Calculated properties

According to optB88-vdW//r2SCAN+rVV10, tetraisopropoxohafnium adsorbed on a full inhibitor layer of acetic acid (bound by AcOH + NH2* → C2H3O2* + NH3; 4.3 per nm²), less one molecule per cell, on amorphous Si<sub>3</sub>N<sub>4</sub>, surface groups: 4.3 NH<sub>2</sub>/nm² + 4.3 NH/nm² (1.16 nm² cell) (remark: not checked against measurements; crowded by its periodic images; one patch of a glass that a learned potential made; the slab has a lower form) has an adsorption energy for molecular (undissociated) adsorption, negative if favourable of -1.66 eV. According to ωB97M-V//r2SCAN+rVV10, Mo(CO)6 adsorbed on a full inhibitor layer of pivalic acid (bound by tBuCOOH + OH* → C5H9O2* + H2O; 2.8 per nm²), less one molecule per cell, on amorphous SiO<sub>2</sub> with 4.1 OH/nm² (1.45 nm² cell) (remark: not checked against measurements; one patch of a glass that a learned potential made; the slab has a lower form) has an adsorption energy for molecular (undissociated) adsorption, negative if favourable of -0.72 eV. At the rev-vdW-DF2//r2SCAN+rVV10 level, MoOCl4 adsorbed on a full inhibitor layer of aniline (bound by aniline → C6H6N* + ½ H2; 2.0 per nm²) on bare tungsten(110) (1.48 nm² cell) (remark: not checked against measurements) shows an adsorption energy for molecular (undissociated) adsorption, negative if favourable of -5.05 eV. At the rev-vdW-DF2//r2SCAN+rVV10 level, MoO2Cl2 adsorbed on a full inhibitor layer of acetylacetone (enol) (bound by Hacac → C5H7O2* + ½ H2; 2.5 per nm²) on bare ruthenium(0001) (1.57 nm² cell) (remark: not checked against measurements) shows an adsorption energy for molecular (undissociated) adsorption, negative if favourable of -0.77 eV.